DFT results

| Compound | Space group | System | Functional | Remark | Result |
|---|---|---|---|---|---|
| rhombohedral ordered Hf0.5Zr0.5O2 | R-3m | - | DFT (r2SCAN) | - | hole effective mass mh* harmonically averaged over directions 0.716 m₀ |
| otavite (CdCO3) | R-3c | +1.5% biaxial strain in the (10-10) plane, other dimensions held | DFT (r2SCAN) | doubtful | hole effective mass mh* harmonically averaged over directions 1.715 m₀ |
| orthorhombic ordered Sn0.75Si0.25O2 | Immm | - | revPBE | - | hole effective mass mh* harmonically averaged over directions 1.548 m₀; G_VRH 75.28 GPa; Hill-averaged Young's modulus 195.7 GPa; polycrystalline Poisson's ratio ν (Hill average) 0.300; vL (polycrystal) 6.641 km s⁻¹ |
| trigonal Ga3Al3PAs5 | P3m1 | - | DFT (PBE) | - | hole effective mass mh* harmonically averaged over directions 0.173 m₀ |
| rhombohedral ZrSnGeSi3N8 | R3m | +2.4% strain along [0001], no Poisson relaxation | DFT (r2SCAN) | - | hole effective mass mh* harmonically averaged over directions 0.370 m₀; energy relative to the unstrained structure 6.127 meV per atom; uniaxial stress σ (positive in tension) 7.703 GPa |
| orthorhombic Al3P2As | Imm2 | - | revPBE | - | hole effective mass mh* harmonically averaged over directions 0.323 m₀ |
| YScAl2O6 | P-3m1 | on the lattice of YLuAl2O6 | DFT (PBE) | - | hole effective mass mh* harmonically averaged over directions 1.183 m₀ |
| orthorhombic zirconium orthogermanate | Cmmm | - | LAK | - | hole effective mass mh* harmonically averaged over directions 1.750 m₀ |
| orthorhombic RbNa5S6 | Amm2 | (010) biaxial strain, ε = +3% | DFT (PBEsol) | - | hole effective mass mh* harmonically averaged over directions 1.161 m₀ |
| Sr2SnMnO6 | P-3m1 | - | rVV10+U | not the ground state | hole effective mass mh* harmonically averaged over directions 1.747 m₀; maximum spin magnetic moment on a single atom 2.984 Bohr magnetons |
| LuNaSSe | I41md | +1.5% uniaxial strain along [110], other dimensions held | DFT (PBE) | - | hole effective mass mh* harmonically averaged over directions 0.536 m₀; energy relative to the unstrained structure 1.668 meV per atom; uniaxial stress σ (positive in tension) 1.523 GPa |
| MgBi2TiO6 | R-3 | - | DFT (PBEsol) | - | hole effective mass mh* harmonically averaged over directions 1.012 m₀ |
| monoclinic SnWO5 | Pm | - | DFT (PBEsol) | doubtful | hole effective mass mh* harmonically averaged over directions 2.101 m₀ |
| monoclinic HfSnO4 | P21/m | - | DFT (PBEsol) | doubtful | hole effective mass mh* harmonically averaged over directions 2.362 m₀ |
| trigonal ordered In0.25Ga0.75Se0.75S0.25 | P3m1 | under an applied pressure of 3 GPa | PBE+D3(BJ) | - | hole effective mass mh* harmonically averaged over directions 0.220 m₀ |
| SiPH6F | - | 2D sheet | PBE+D2 | - | hole effective mass mh* harmonically averaged over directions 4.640 m₀ |